Computed values

Task: estimate the LAK ΔSCF on r2SCAN geometries result for a Zn atom (neighbours O at 2.07, 2.10, 2.13 and 2.27 Å; H at 1.67 Å; nearest metal In at 2.80 Å; 1.67 Å from the defect) at an O vacancy with one H 4.2 Å away (charge -1; as H on metal; the missing O was bonded to 1 In and 3 Zn; the metals nearest to the vacant site are Ga at 1.5 Å, In at 1.8 Å, Zn at 2.5 Å, Zn at 2.6 Å and Zn at 3.3 Å) in amorphous In-Ga-Zn-O (In:Ga:Zn = 1:1:4) (remark: not checked against measurements; a learned potential made the glass; metals trap two of the electrons, and in HSE06 such forms are almost never as stable as charge +1; without the cell's charged background, about 0.2 eV higher per unit of positive charge).
Answer: Zn 2p core-level shift (CLS) from the mean Zn binding energy in the pristine film 0.38 eV

Task: estimate the r2SCAN ΔSCF on HSE06 geometries result for a Zn atom (bonded to 3 O at 1.89 to 2.01 Å and 1 N at 1.96 Å; bonded to the added N; 1.4 Å into the amorphous In3GaZn2O8 from the interface) at an O vacancy with added NH (charge 0; 0.1 Å into the amorphous In3GaZn2O8 from the interface) in a stack of all-amorphous HfO$_{2}$-on-In$_{3}$GaZn$_{2}$O$_{8}$ stack (remark: atoms' shifts narrowly missed their lab check; one small model of the interface; a lower structure may be missing).
Answer: Zn 2p chemical shift from the average binding energy in the bulk-like region of the amorphous In$_{3}$GaZn$_{2}$O$_{8}$ in the absence of the defect -0.43 eV

Q: What does r2SCAN ΔSCF give for a Zn atom (neighbours O at 1.90, 1.95, 1.99 and 2.09 Å; nearest metal Zn at 2.89 Å; 2.65 Å from the defect) at interstitial H (charge +1; as a hydroxyl; nearest metals Zn at 2.5 Å, Zn at 2.5 Å, Zn at 2.5 Å, Zn at 2.6 Å and Zn at 2.8 Å) in amorphous In-Ga-Zn-O (In:Ga:Zn = 5:1:6) (remark: not checked against measurements; a learned potential made the glass; includes a lasting rearrangement of the glass; without the cell's charged background, about 0.2 eV higher per unit of positive charge)?
A: The Zn 2p core-level shift (CLS) from the mean Zn binding energy in the pristine film is -0.01 eV.

Task: estimate the r2SCAN ΔSCF result for a Zn atom (with a share of the trapped electrons; neighbours O at 1.94, 2.09 and 2.33 Å; nearest metal Ga at 2.49 Å; 1.63 Å from the defect) at an O vacancy (charge 0; the missing O was bonded to 2 Ga and 1 Zn; nearest metals Zn at 1.6 Å, Ga at 1.7 Å, Ga at 2.3 Å, Ga at 2.8 Å and Zn at 3.7 Å) in amorphous In-Ga-Zn oxide (In:Ga:Zn = 1:2:1) (remark: not checked against measurements; a learned potential made the glass).
Answer: Zn 2p core-level shift (CLS) from the mean Zn binding energy in the pristine film -0.12 eV

Q: What does r2SCAN ΔSCF give for a Zn atom (with a share of the trapped electrons; neighbours O at 1.95 and 2.04 Å; H at 1.68 Å; nearest metal In at 2.57 Å; 1.68 Å from the defect) at an O vacancy holding one H (charge -1; as H on metal; the missing O was bonded to 2 In and 2 Zn; nearest metals Zn at 1.7 Å, Zn at 1.9 Å, In at 2.4 Å, Zn at 2.5 Å and Ga at 3.2 Å) in amorphous In-Ga-Zn-O (In:Ga:Zn = 3:1:1) (remark: not checked against measurements; a learned potential made the glass; it may ionize in a larger cell; metals trap two of the electrons, and in HSE06 such forms are almost never as stable as charge +1; includes a lasting rearrangement of the glass; without the cell's charged background, about 0.2 eV higher per unit of positive charge)?
A: The Zn 2p core-level shift (CLS) from the mean Zn binding energy in the pristine film is 0.18 eV.

Q: What does r2SCAN ΔSCF give for a Zn atom (neighbours O at 1.93, 1.96 and 1.96 Å; H at 1.84 Å; nearest metal In at 3.09 Å; 1.84 Å from the defect) at an O vacancy holding one H (charge +1; as H on metal; the missing O was bonded to 1 In and 3 Zn; nearest metals In at 1.8 Å, Zn at 2.1 Å, Zn at 2.2 Å, Zn at 2.2 Å and In at 3.3 Å) in a-In-Zn-O (cation ratio In:Zn = 1:3) (remark: not checked against measurements; a learned potential made the glass; without the cell's charged background, about 0.2 eV higher per unit of positive charge)?
A: The Zn 2p core-level shift (CLS) from the mean Zn binding energy in the pristine film is 0.22 eV.

Task: estimate the HSE06 ΔSCF on r2SCAN geometries result for a Zn atom (neighbours O at 2.00, 2.03, 2.10 and 2.13 Å; H at 1.91 Å; nearest metal In at 2.97 Å; 1.91 Å from the defect) at interstitial H (charge -1; as H on metal; nearest metals Zn at 1.9 Å, In at 2.0 Å, Zn at 2.1 Å, Zn at 2.8 Å and In at 3.3 Å) in a-In-Zn-O (cation ratio In:Zn = 2:1) (remark: not checked against measurements; a learned potential made the glass; usually not the lowest form at this charge; without the cell's charged background, about 0.2 eV higher per unit of positive charge).
Answer: Zn 2p core-level shift (CLS) from the mean Zn binding energy in the pristine film -0.10 eV

Q: What does r2SCAN ΔSCF give for a Zn atom (with a share of the trapped electrons; neighbours O at 2.01, 2.14 and 2.19 Å; nearest metal Zn at 2.46 Å; 1.97 Å from the defect) at an O vacancy (charge 0; the missing O was bonded to 4 Zn; nearest metals Zn at 1.7 Å, Zn at 1.8 Å, Zn at 2.0 Å, Zn at 3.1 Å and Zn at 3.3 Å) in a-Ga-Zn-O (cation ratio Ga:Zn = 1:2) (remark: not checked against measurements; a learned potential made the glass)?
A: The Zn 2p core-level shift (CLS) from the mean Zn binding energy in the pristine film is -0.05 eV.

Q: What does r2SCAN ΔSCF give for a Zn atom (with a share of the trapped electrons; neighbours O at 1.88, 2.04 and 2.27 Å; nearest metal In at 2.80 Å; 1.6 Å from the defect) at an O vacancy with one H 2.6 Å away (charge -1; as H on metal; the missing O was bonded to 2 In and 2 Zn; the metals nearest to the vacant site are Zn at 1.6 Å, In at 1.9 Å, In at 2.1 Å, Zn at 2.5 Å and Zn at 3.5 Å) in amorphous In-Ga-Zn-O (In:Ga:Zn = 2:1:1) (remark: not checked against measurements; a learned potential made the glass; metals trap two of the electrons, and in HSE06 such forms are almost never as stable as charge +1; without the cell's charged background, about 0.2 eV higher per unit of positive charge)?
A: The Zn 2p core-level shift (CLS) from the mean Zn binding energy in the pristine film is 0.41 eV.

Q: What does HSE06 ΔSCF on r2SCAN geometries give for a Zn atom (neighbours O at 1.87, 1.95, 1.97 and 2.45 Å; nearest metal Zn at 2.74 Å; 2.5 Å from the defect) at an O vacancy (charge +2; the missing O was bonded to 4 Zn; nearest metals Zn at 2.3 Å, Zn at 2.5 Å, Zn at 2.7 Å, Zn at 2.7 Å and Ga at 3.3 Å) in amorphous Ga-Zn oxide (Ga:Zn = 1:1) (remark: not checked against measurements; a learned potential made the glass; without the cell's charged background, about 0.2 eV higher per unit of positive charge)?
A: The Zn 2p core-level shift (CLS) from the mean Zn binding energy in the pristine film is 0.68 eV.

Task: estimate the r2SCAN ΔSCF on HSE06 geometries result for a Zn atom (bonded to 4 O at 1.88 to 2.05 Å; 2.5 Å from the defect's centre; 0.6 Å into the amorphous InGaZnO4 from the interface) at interstitial H (charge +1; 0.6 Å into the amorphous SiO2 from the interface) in a stack of all-amorphous SiO$_{2}$-on-InGaZnO$_{4}$ stack (remark: atoms' shifts narrowly missed their lab check; one small model of the interface).
Answer: Zn 2p chemical shift from the average binding energy in the bulk-like region of the amorphous InGaZnO$_{4}$ in the absence of the defect 0.96 eV

Q: What does HSE06 ΔSCF give for a Zn atom (bonded to 4 O at 1.98 to 2.22 Å; 2.5 Å from the defect's centre; 1.2 Å into the amorphous Al2O3 from the interface) at N on O's site with added H (charge +5; spin moment 1 μB; 1.1 Å into the amorphous InGaZn4O7 from the interface) in a stack of all-amorphous Al$_{2}$O$_{3}$-on-InGaZn$_{4}$O$_{7}$ stack (remark: atoms' shifts narrowly missed their lab check; one small model of the interface; the mean of any spin-split line; includes a wider rearrangement of the stack; atoms move off their sites)?
A: The ΔBE (Zn 2p, same atom, with defect minus without) is 2.14 eV.

Task: estimate the HSE06 ΔSCF on r2SCAN geometries result for a Zn atom (neighbours O at 2.00, 2.00, 2.19 and 2.28 Å; H at 1.59 Å; nearest metal Zn at 2.96 Å; 1.59 Å from the defect) at interstitial H (charge -1; as H on metal; nearest metals Zn at 1.6 Å, Ga at 1.7 Å, Zn at 3.0 Å, Ga at 3.2 Å and In at 3.3 Å) in a-InGaZnO$_{4}$ cooled at a rate of 3 × 10¹² K/s (remark: not checked against measurements; a learned potential made the glass; usually not the lowest form at this charge; without the cell's charged background, about 0.2 eV higher per unit of positive charge).
Answer: Zn 2p core-level shift (CLS) from the mean Zn binding energy in the pristine film 0.32 eV

Q: What does HSE06 ΔSCF on r2SCAN geometries give for a Zn atom (neighbours O at 1.93, 1.95, 2.00 and 2.02 Å; nearest metal Ga at 3.14 Å) in amorphous In-Ga-Zn-O (In:Ga:Zn = 3:2:1) (defect-free, quenched sample 7) (remark: not checked against measurements; a learned potential made the glass)?
A: The Zn 2p core-level shift (CLS) from the mean Zn binding energy in the pristine film is 0.33 eV.

Q: What does LAK ΔSCF on r2SCAN geometries give for a Zn atom (neighbours O at 1.89, 1.95, 2.03 and 2.08 Å; nearest metal Ga at 2.99 Å; 3.84 Å from the defect) at interstitial H (charge +1; as a hydroxyl; nearest metals Ga at 2.3 Å, Zn at 2.3 Å, Ga at 2.7 Å, Ga at 3.0 Å and Ga at 3.6 Å) in a-Ga-Zn-O (cation ratio Ga:Zn = 5:1) (remark: not checked against measurements; a learned potential made the glass; without the cell's charged background, about 0.2 eV higher per unit of positive charge)?
A: The Zn 2p core-level shift (CLS) from the mean Zn binding energy in the pristine film is -0.05 eV.

Q: What does LAK ΔSCF on r2SCAN geometries give for a Zn atom (neighbours O at 1.87, 1.94 and 2.01 Å; H at 1.63 Å; nearest metal Ga at 3.00 Å; 1.63 Å from the defect) at interstitial H (charge -1; as H on metal; nearest metals Zn at 1.6 Å, Zn at 1.7 Å, Zn at 2.8 Å, Ga at 3.0 Å and Zn at 3.1 Å) in a-Ga-Zn-O (cation ratio Ga:Zn = 2:1) (remark: not checked against measurements; a learned potential made the glass; usually not the lowest form at this charge; without the cell's charged background, about 0.2 eV higher per unit of positive charge)?
A: The Zn 2p core-level shift (CLS) from the mean Zn binding energy in the pristine film is -0.33 eV.

Task: estimate the r2SCAN ΔSCF result for Te on P's site next to Zn on Ga's site in zinc-blende GaP in F-43m (charge 0, atom: Zn with 3 P at 2.32 Å and 1 Te at 2.65 Å, part of the defect) (remark: such values missed their lab check, which had only other elements; one k-point can split like atoms by about 0.3 eV).
Answer: Zn 2p binding energy minus that of zinc substituting for gallium in charge state -1 0.56 eV, Zn 2p BE shift due to initial-state effects, relative to the Zn-on-Ga defect at q = -1 0.52 eV and final-state component of the Zn 2p CLS (vs. Zn_Ga with q = -1) 0.04 eV

Task: estimate the r2SCAN ΔSCF result for Cl on Se's site next to N on Se's site in zinc-blende ZnSe in F-43m (charge 0, atom: Zn with 1 N at 1.92 Å and 2 Se at 2.47 Å, 1.9 Å from the defect) (remark: such values missed their lab check, which had only other elements).
Answer: Zn 2p XPS chemical shift relative to the defect-free host 0.06 eV, initial-state contribution to the Zn 2p core-level shift relative to the perfect crystal -0.06 eV and final-state term of the Zn 2p CLS (referenced to the defect-free bulk) 0.12 eV

Task: estimate the LAK ΔSCF on r2SCAN geometries result for a Zn atom (neighbours O at 1.95, 1.97 and 2.00 Å; H at 1.64 Å; nearest metal Zn at 3.12 Å; 1.64 Å from the defect) at two interstitial H from a split H2 (charge 0; as one H on metal and a hydroxyl; the metals nearest to either H are Zn at 1.6 Å, Zn at 1.9 Å, Ga at 2.3 Å, Zn at 2.5 Å and In at 2.7 Å) in amorphous In-Ga-Zn oxide (In:Ga:Zn = 3:1:2) (remark: not checked against measurements; a learned potential made the glass; includes a lasting rearrangement of the glass).
Answer: Zn 2p core-level shift (CLS) from the mean Zn binding energy in the pristine film 0.05 eV

Task: estimate the HSE06 ΔSCF on r2SCAN geometries result for a Zn atom (neighbours O at 1.94, 2.02, 2.05 and 2.23 Å; H at 1.66 Å; nearest metal In at 2.90 Å; 1.66 Å from the defect) at an O vacancy holding two H (charge 0; as two H on metals; the missing O was bonded to 2 In and 1 Zn; nearest metals Zn at 1.8 Å, In at 1.9 Å, In at 2.4 Å, In at 3.1 Å and Zn at 3.6 Å) in amorphous In-Zn oxide (In:Zn = 1:2) (remark: not checked against measurements; a learned potential made the glass).
Answer: Zn 2p core-level shift (CLS) from the mean Zn binding energy in the pristine film 0.04 eV

Task: estimate the r2SCAN ΔSCF result for a Zn atom (neighbours O at 1.96, 1.97, 2.00 and 2.07 Å; nearest metal Zn at 2.67 Å; 2.36 Å from the defect) at interstitial H (charge +1; as a hydroxyl; nearest metals Zn at 2.4 Å, Zn at 2.4 Å, Zn at 2.5 Å, Zn at 2.5 Å and Zn at 2.7 Å) in a-Ga-Zn-O (cation ratio Ga:Zn = 1:5) (remark: not checked against measurements; a learned potential made the glass; without the cell's charged background, about 0.2 eV higher per unit of positive charge).
Answer: Zn 2p core-level shift (CLS) from the mean Zn binding energy in the pristine film 0.07 eV

Task: estimate the HSE06 ΔSCF on r2SCAN geometries result for Si on In's site next to Zn on In's site in bixbyite In2O3 in Ia-3 (charge 0, on the In site with 6 O at 2.13 to 2.23 Å, atom: Zn with 5 O at 2.02 to 2.19 Å, part of the defect) (remark: such values missed their lab check, which had only other elements).
Answer: Zn 2p binding energy minus that of zinc substituting for indium in charge state -1 0.66 eV

Q: What does r2SCAN ΔSCF give for a Zn atom (with a share of the trapped electrons; neighbours O at 1.91, 1.95 and 2.02 Å; nearest metal In at 2.60 Å; 2.06 Å from the defect) at an O vacancy with one H 3.1 Å away (charge -1; as H on metal; the missing O was bonded to 2 Ga and 1 Zn; the metals nearest to the vacant site are In at 1.8 Å, Zn at 2.1 Å, Ga at 2.7 Å, In at 3.0 Å and Ga at 3.1 Å) in amorphous In-Ga-Zn oxide (In:Ga:Zn = 1:1:2) (remark: not checked against measurements; a learned potential made the glass; it may ionize in a larger cell; metals trap two of the electrons, and in HSE06 such forms are almost never as stable as charge +1; without the cell's charged background, about 0.2 eV higher per unit of positive charge)?
A: The Zn 2p core-level shift (CLS) from the mean Zn binding energy in the pristine film is -0.37 eV.

Q: What does PBEsol ΔSCF on r2SCAN geometries give for the zinc–gallium complex ($\mathrm{Zn_{Al}}$–$\mathrm{Ga_{Al}}$) in 2H-aluminum nitride (charge -1, atom: Zn with 4 N at 2.01 to 2.03 Å, part of the defect) (remark: such values missed their lab check, which had only other elements)?
A: The Zn 2p binding energy minus that of zinc substituting for aluminum in charge state -1 is -0.01 eV.